- perovskite CaTiO3 with 1 Sn for Ti in 8 formula units, stress-free, space group P1, pseudocubic axes a ≤ b ≤ c: DFT-PBEsol (remark: not checked against measurements; functionals disagree on how polar it is; the cell is polar, so this may be a frozen ferroelectric's response; includes local shifts around the defects) P_ionic from formal oxidation states 7.3 μC/cm²
- rutile TiO2 with 2 Sc for Ti and 1 O vacancy in 12 formula units, lowest arrangement found, stress-free, space group Pm, the ideal rutile cell's axes a ≤ b: DFT (LDA) (remark: not checked against measurements; the rutile cell can't hold a distortion that may lower it; the cell is polar, so this may be a frozen ferroelectric's response; undoped rutile TiO2 comes out much too soft; includes local shifts around the defects) P_ionic from formal oxidation states 5.9 μC/cm²
- perovskite-phase SrTiO3 with 1 scandium and 1 niobium co-substituted for titanium in every 4 formula units, stress-free P1 cell, most stable ordering found, pseudocubic frame with a ≤ b ≤ c: r²SCAN+rVV10 (remark: not checked against measurements; functionals disagree on how polar it is; the cell is polar, so this may be a frozen ferroelectric's response; omits the quantum motion that keeps real SrTiO3 non-polar; includes local shifts around the defects) P_ionic from formal oxidation states 7.6 μC/cm²
- (Al, Cl) co-doped anatase TiO2 (1 Al_Ti + 1 Cl_O in 8 f.u.), most favorable arrangement found, P1 symmetry, no external stress, a ≤ b in the ideal anatase frame: r²SCAN+rVV10 (remark: not checked against measurements; the cell is polar, so this may be a frozen ferroelectric's response; includes local shifts around the defects) P_ionic from formal oxidation states 7.9 μC/cm²
- perovskite SrTiO3:Ba (3 Ba_Sr per 4 f.u.), lowest arrangement found, (001) film at -2% biaxial strain, space group P4mm, pseudocubic axes a ≤ b: r²SCAN+rVV10 (remark: not checked against measurements; for one orientation of the dopants; the cell is polar, so this may be a frozen ferroelectric's response; omits the quantum motion that keeps real SrTiO3 non-polar; includes local shifts around the defects) P_ionic from formal oxidation states 25.1 μC/cm²
- perovskite SrTiO3:Hf (1 Hf_Ti per 4 f.u.), (001)-oriented film fully strained on LaNiO3, P4 symmetry, pseudocubic axes a ≤ b: r²SCAN+rVV10 (remark: not checked against measurements; for one orientation of the dopants; the cell is polar, so this may be a frozen ferroelectric's response; omits the quantum motion that keeps real SrTiO3 non-polar; includes local shifts around the defects) P_ionic from formal oxidation states 14.5 μC/cm²
- rutile TiO2–HfO2 with (100) superlattice ordering, stress-free P2 phase, 3/3 cation-plane repeat, a, b, c directions of ideal rutile: DFT (LDA) (remark: not checked against measurements; the cell is polar, so this may be a frozen ferroelectric's response; undoped rutile TiO2 comes out much too soft) P_ionic from formal oxidation states 18.4 μC/cm²
- perovskite SrTiO3 with 2 Sc for Ti and 1 O vacancy in 4 formula units, lowest arrangement found, stress-free, space group Cm, pseudocubic axes a ≤ b ≤ c: DFT (LDA) (remark: not checked against measurements; the cell is polar, so this may be a frozen ferroelectric's response; omits the quantum motion that keeps real SrTiO3 non-polar; includes local shifts around the defects) P_ionic from formal oxidation states 16.0 μC/cm²
- TiO2:Y,Sb (rutile, 1 Y_Ti + 1 Sb_Ti in 8 f.u.), lowest-energy configuration found, zero stress, space group C2/m, axes of the ideal rutile cell with a ≤ b: DFT-PBEsol (remark: not checked against measurements; functionals disagree on whether it's polar; undoped rutile TiO2 comes out much too soft; includes local shifts around the defects) P_ionic from formal oxidation states 0.0 μC/cm²